Computed values

| compound | system | functional | remark | result |
|---|---|---|---|---|
| Al₀.₇₅Sc₀.₂₅N in the NaCl (B1) structure containing 8.33% gadolinium on the metal sites | stress-free, one quasi-random Al32Sc12Gd4N48 cell | r2SCAN+rVV10 | the same calculation in HSE06 missed its lab check; 4f levels left out | calculated band-gap energy (counting any defect levels) 1.4 eV |
| P42/nmc tetragonal Hf₀.₅Zr₀.₅O₂ containing 12.5% titanium on the metal sites | clamped to the polar phase's (001) plane at 0% biaxial strain, in its own lowest orientation, one quasi-random Hf14Zr14Ti4O64 cell | HSE06 on r2SCAN+rVV10 geometries | not checked against measurements; the tetragonal cell is distorted, and is tetragonal only on average | calculated band-gap energy (counting any defect levels) 5.0 eV |
| wurtzite AlN doped with Sc (25% of all cation sites), with the dopants restricted to alternating c-planes | stress-free, Al36Sc12N48 cell, uniform polarization reversal through the layered hexagonal structure | HSE06 on r2SCAN+rVV10 geometries | - | calculated band-gap energy (at the transition state) 3.7 eV |
| Ca-Si co-doped wurtzite AlN with 4.17% Ca and 4.17% Si on the cation sites | stress-free, one quasi-random Al44Ca2Si2N48 cell | HSE06 on r2SCAN+rVV10 geometries | this method missed its lab check | calculated band-gap energy (counting any defect levels) 5.0 eV |
| 4-layer WSe₂ with AbA BcB AbA BcB stacking | sites lettered from the bottom, anions in capitals | rev-vdW-DF2 | not checked against measurements | calculated band-gap energy 1.1 eV |
| 180° wall between polar domains on the (213̄0) plane of wurtzite MgTe | an IDB* with a kink every 2½ cells, whose step moves those kinks | HSE06 on r2SCAN+rVV10 geometries | not checked against measurements; small changes of the gap are unreliable | calculated band-gap energy (of a single domain, on the supercell's k-mesh) 3.3 eV; calculated band-gap energy (with the walls, on the supercell's k-mesh) 3.3 eV; ΔE_v (relative to single domain) 0.07 eV; conduction-band edge shift relative to a single domain 0.02 eV |
| polar orthorhombic (Pca21) HfO2 | (011) film at +2% biaxial strain, uniform polarization reversal with the polar and spacer layers swapping roles | HSE06 on r2SCAN+rVV10 geometries | - | calculated band-gap energy (at the transition state) 6.6 eV |
| wz-GaN with a cation-site Lu concentration of 8.33% | (0001) film at -3% biaxial strain, one quasi-random Ga44Lu4N48 cell | HSE06 on r2SCAN+rVV10 geometries | this method missed its lab check | calculated band-gap energy (counting any defect levels) 3.4 eV |